Computed values

| crystal | symmetry | theory | result |
|---|---|---|---|
| Fr₂LiNaTe₂ | P4̄m2 | HSE06 hybrid DFT | mass per unit volume 5.125 g/cc; nearest-neighbor distance averaged over all atoms 3.350 angstrom; mean bond length at the Na site for 4-fold coordination 3.063 angstrom; mean bond length at the Li site for 4-fold coordination 3.063 angstrom |
| barium gallate | P6₃22 | HSE06 hybrid DFT | mass per unit volume 5.049 g/cc; nearest-neighbor distance averaged over all atoms 1.979 angstrom; unit cell dimension a 5.328 angstrom; c lattice constant 9.119 angstrom; mean bond length at the Ga site for 4-fold coordination 1.831 angstrom |
| Co₂Ge₄NiPt | Pm | r2SCAN meta-GGA | mass per unit volume 9.914 g/cc; nearest-neighbor distance averaged over all atoms 2.365 angstrom; unit cell dimension a 5.295 angstrom; cell length b 3.476 angstrom; c lattice constant 6.027 angstrom; angle β between the conventional lattice vectors a and c 90.18 ° |
| In₆Pt₇RhSc₂ | Pm | r2SCAN meta-GGA | mass per unit volume 13.30 g/cc; nearest-neighbor distance averaged over all atoms 2.764 angstrom; mean bond length at the Rh site for 8-fold coordination 2.845 angstrom; mean bond length at the Pt site for 8-fold coordination 2.837 angstrom |
| CdGa₃La | F222 | r2SCAN meta-GGA | mass per unit volume 7.145 g/cc; nearest-neighbor distance averaged over all atoms 2.723 angstrom; mean bond length at the Cd site for 4-fold coordination 2.672 angstrom |
| CaAgAu3P2 | Amm2 | r2SCAN meta-GGA | mass per unit volume 10.00 g/cc; nearest-neighbor distance averaged over all atoms 2.516 angstrom; unit cell dimension a 4.139 angstrom; cell length b 11.63 angstrom; c lattice constant 11.05 angstrom; mean bond length at the Ag site for 9-fold coordination 2.853 angstrom |
| AlNb₂PtW₄ | Pm | r2SCAN meta-GGA | mass per unit volume 14.74 g/cc; nearest-neighbor distance averaged over all atoms 2.577 angstrom; unit cell dimension a 5.043 angstrom; cell length b 5.062 angstrom; c lattice constant 5.046 angstrom; angle β between the conventional lattice vectors a and c 90.44 ° |
| Al₃Mg₃PdSn₂ | P6̄2m | r2SCAN meta-GGA | mass per unit volume 4.599 g/cc; nearest-neighbor distance averaged over all atoms 2.681 angstrom; unit cell dimension a 7.134 angstrom; c lattice constant 4.077 angstrom; mean bond length at the Sn site for 9-fold coordination 2.963 angstrom |
| C₄Cr₃Nb | Pm3̄m | GGA-PBEsol | mass per unit volume 6.722 g/cc; nearest-neighbor distance averaged over all atoms 2.093 angstrom; mean bond length at the Nb site for 6-fold coordination 2.093 angstrom; mean bond length at the Cr site for 6-fold coordination 2.093 angstrom |
| AgCuP₆Si₄ | Cm | r2SCAN meta-GGA | mass per unit volume 3.491 g/cc; nearest-neighbor distance averaged over all atoms 2.250 angstrom; unit cell dimension a 6.546 angstrom; cell length b 11.18 angstrom; c lattice constant 6.547 angstrom; angle β between the conventional lattice vectors a and c 111.1 ° |
| Sc6Ru4CuAu | I4/mmm | r2SCAN meta-GGA | mass per unit volume 7.610 g/cc; nearest-neighbor distance averaged over all atoms 2.764 angstrom; unit cell dimension a 4.600 angstrom; c lattice constant 19.28 angstrom; mean bond length at the Au site for 14-fold coordination 3.033 angstrom; mean bond length at the Cu site for 14-fold coordination 3.031 angstrom |
| In7GaAl2P8Sb2 | Pm | r2SCAN meta-GGA | mass per unit volume 4.575 g/cc; nearest-neighbor distance averaged over all atoms 2.503 angstrom; unit cell dimension a 7.187 angstrom; cell length b 4.181 angstrom; c lattice constant 17.30 angstrom; angle β between the conventional lattice vectors a and c 97.80 ° |
| VSn2TaTe5Se3 | Pm | r2SCAN+D3(BJ) | mass per unit volume 6.646 g/cc; nearest-neighbor distance averaged over all atoms 2.666 angstrom; unit cell dimension a 7.076 angstrom; cell length b 3.714 angstrom; c lattice constant 12.78 angstrom; angle β between the conventional lattice vectors a and c 90.08 ° |
| Bi₄Cu₄Hf₂O₈S₃Se | Amm2 | r2SCAN meta-GGA | mass per unit volume 9.018 g/cc; nearest-neighbor distance averaged over all atoms 2.300 angstrom; unit cell dimension a 5.276 angstrom; cell length b 5.275 angstrom; c lattice constant 23.16 angstrom; mean bond length at the Se site for 4-fold coordination 2.501 angstrom |
| Ag₂Ga₂O₃S | C2 | HSE06 hybrid DFT | mass per unit volume 5.855 g/cc; nearest-neighbor distance averaged over all atoms 2.039 angstrom; unit cell dimension a 9.803 angstrom; cell length b 5.136 angstrom; c lattice constant 5.592 angstrom; angle β between the conventional lattice vectors a and c 118.7 ° |
| As₄LaLuNa₆ | C2/m | GGA-PBEsol | mass per unit volume 4.612 g/cc; nearest-neighbor distance averaged over all atoms 2.859 angstrom; unit cell dimension a 16.55 angstrom; cell length b 4.650 angstrom; c lattice constant 8.040 angstrom; angle β between the conventional lattice vectors a and c 119.0 ° |
| Nb₃O₁₀V | P1 | r2SCAN meta-GGA | mass per unit volume 5.001 g/cc; nearest-neighbor distance averaged over all atoms 1.816 angstrom; unit cell dimension a 4.833 angstrom; cell length b 5.517 angstrom; c lattice constant 6.726 angstrom; mean bond length at the Nb site for 6-fold coordination 2.014 angstrom |
| NiPdPt6Ge4 | Pm | r2SCAN meta-GGA | mass per unit volume 14.70 g/cc; nearest-neighbor distance averaged over all atoms 2.431 angstrom; unit cell dimension a 6.584 angstrom; cell length b 3.585 angstrom; c lattice constant 7.787 angstrom; angle β between the conventional lattice vectors a and c 91.25 ° |
| N₃Si₂Ti₅ | Immm | GGA-PBEsol | mass per unit volume 4.731 g/cc; nearest-neighbor distance averaged over all atoms 2.116 angstrom; unit cell dimension a 2.933 angstrom; cell length b 4.500 angstrom; c lattice constant 17.95 angstrom; mean bond length at the Si site for 6-fold coordination 2.710 angstrom |
| NiPt3TiSi3 | Cmm2 | r2SCAN meta-GGA | mass per unit volume 11.58 g/cc; nearest-neighbor distance averaged over all atoms 2.469 angstrom; unit cell dimension a 5.525 angstrom; cell length b 7.764 angstrom; c lattice constant 5.189 angstrom; mean bond length at the Ni site for 12-fold coordination 2.697 angstrom |
| CdMgO₃Zn | Cmc2₁ | GGA-PBEsol | mass per unit volume 5.289 g/cc; nearest-neighbor distance averaged over all atoms 2.008 angstrom; unit cell dimension a 3.366 angstrom; cell length b 17.94 angstrom; c lattice constant 5.200 angstrom; mean bond length at the Zn site for 4-fold coordination 1.986 angstrom |
| BN₄Zr₅ | I4/m | r2SCAN meta-GGA | mass per unit volume 6.919 g/cc; nearest-neighbor distance averaged over all atoms 2.306 angstrom; unit cell dimension a 7.361 angstrom; c lattice constant 4.632 angstrom; mean bond length at the Zr site for 6-fold coordination 2.324 angstrom |
| BrCl₃I₂Rb₂Te | Cm | r2SCAN meta-GGA | mass per unit volume 3.681 g/cc; nearest-neighbor distance averaged over all atoms 2.853 angstrom; unit cell dimension a 10.75 angstrom; cell length b 11.14 angstrom; c lattice constant 7.696 angstrom; angle β between the conventional lattice vectors a and c 133.7 ° |
| B₁₆CaMg₃ | Pm | r2SCAN meta-GGA | mass per unit volume 2.604 g/cc; nearest-neighbor distance averaged over all atoms 1.855 angstrom; unit cell dimension a 5.408 angstrom; cell length b 4.380 angstrom; c lattice constant 7.698 angstrom; angle β between the conventional lattice vectors a and c 90.36 ° |